DFT results

optPBE-vdW gives a neutral Zn vacancy (VZn) in tetragonal ZnNi₉Si₂ in P4/mmm (48-atom cell) a density of states N(E) averaged over approximately E_F ± 0.4 eV of 0.980 states/eV per atom, a spin polarization P close to the Fermi level of -20.14 %, a total magnetic moment per cell of 7.216 Bohr magnetons and a maximum spin magnetic moment on a single atom of 0.386 Bohr magnetons.
MACE-MPA-0 (machine-learned potential) predicts that rhombohedral Zn₄AgAu₃ in R-3m has a C44 of 14.84 GPa, a ν (Hill average) of 0.427, a polycrystalline longitudinal sound velocity of 3.240 km/s, a transverse elastic wave velocity in the polycrystal of 1.154 km/s and a Debye characteristic temperature from elastic data of 154.5 K.
r2SCAN+D4 gives a neutral Sb vacancy (VSb) (site 2 of 2) in orthorhombic ordered InP₀.₅Sb₀.₅ in Ima2 (32-atom cell, from the pure elements) (remark: doubtful: it includes the strain energy of another functional's geometry) a ΔE_f of 2.06 eV.
AM05 predicts that a Hg-on-Cd substitution (HgCd) in orthorhombic CdSr₂O₃ in Imm2 (1 in 5) (remark: doubtful: it includes the strain energy of another functional's geometry) has an energy of substitution of 1.03 eV.